Computed values

Ca₃VO₆ (Cmc2₁, orthorhombic) by r²SCAN, with HSE06's ε∞ => maximum zone-center phonon frequency with LO-TO splitting 887 cm⁻¹
Ca₂Ni₂Cu (Immm, orthorhombic), (001)-oriented surface, NSP calculation by r²SCAN+rVV10 => surface energy 0.9 J m⁻²
rock-salt cobalt(II) oxide by r2SCAN => highest magnetic moment on any atom 2.51 μ_B, volume magnetization μ0M 0.00 T; vs lab value: ordered moment 3.8 μB (for Co, bulk)
Ca₄LaTe₅ (I4/mmm, tetragonal) by r2SCAN => lowest principal plasma energy 0.68 eV, intermediate-to-maximum principal plasma frequency ratio 1, solar-weighted absorptance of a planar surface 77 %, light transmittance τv of a layer of thickness 10 nm under daylight illumination 87 %, negative of the ratio of the real to the imaginary part of the permittivity at 633 nm 0.00, spectral reflectance at 633 nm 16 %
CsErO2 (P63/mmc) by r2SCAN (remark: 4f levels left out) => theoretical lowest direct bandgap 3.55 eV
MgZr₃O (Cmcm, orthorhombic) by r2SCAN => volume per atom 19 Å³ per atom
BaSeF (Cmce, orthorhombic), temperature: 300 by Boltzmann equation in r²SCAN => r²SCAN-calculated mean κph at 300 K 1.67 W/(m·K), lowest directional κL at 300 K (r2SCAN, phonon BTE) 1.35 W/(m·K), lattice thermal conductivity anisotropy ratio κ_max/κ_min at 300 K (BTE, r2SCAN) 1.36, mean ratio of phonon line width to phonon frequency at 300 K (DFT-BTE, r2SCAN) 3.62 %, fractional contribution of intermode tunnelling to κph at T = 300 K from the phonon Boltzmann equation in r2SCAN 10.95 %
K₂Zn₃SnP₄ (C222, orthorhombic) by r²SCAN+rVV10 => E_f -0.4 eV per atom
Nb₅Cu₄Si₄ (I4/m, tetragonal) by r2SCAN => photon-energy span of the hyperbolic band 0.00 eV, chroma 2, CIELAB lightness 76, red–green coordinate a* 1, b* value 2, lowest principal plasma energy 2.38 eV
γ-dicalcium silicate (Pnma, orthorhombic) by PBE0 (remark: without LO-TO splitting) => maximum zone-center phonon frequency (no LO-TO splitting) 940 cm⁻¹
Lu11Ge10 (I4/mmm) by r2SCAN => elastic shear modulus 55 GPa, modulus of elasticity 136 GPa
half-Heusler TiNiSb by r2SCAN => net spin moment 0.0 Bohr magnetons per atom